First-principles data

Formula	Case	Functional	Remark	Result
clean RuAl(110) slab	O atom (bonded to C and Si, and to Al of the surface; one of 2 alike) of intact adsorbed Si(OEt)4, areal coverage of 1.00 per square nanometer	RPBE ΔSCF on r²SCAN+rVV10 geometries	its lab check passed, but had no case like this; at best metastable, as a reacted form is lower	binding energy E_b of the oxygen 1s level with respect to the Fermi energy after calibration to one experimental line 531.47 eV
nitrided SiO2 on the (0001) and (000-1) faces of 4H-SiC	interstitial H (charge +1; 4.5 Å into the 4H-SiC from the interface at the Si face (0001) of 4H-SiC; nearest its centre are H at 0.0 Å, C at 1.1 Å and Si at 1.8 Å) in a stack	PBEsol on HSE06 geometries	atoms' shifts narrowly missed their lab check; one small model of the interface	initial-state ΔBE(Si 2p) due to the defect (single atom, lower ΔBE of 2 site types 3.1 Å from defect center) 0.36 eV; change in Si 2p binding energy on introducing the defect (initial-state model, single atom, higher in value of 2 kinds of site 3.1 Å from the defect centre) 0.44 eV; initial-state ΔBE(C 1s) due to the defect (single atom, lower ΔBE of 2 site types 3.3 Å from defect center) 0.36 eV; change in C 1s binding energy on introducing the defect (initial-state model, single atom, higher in value of 2 kinds of site 3.3 Å from the defect centre) 0.58 eV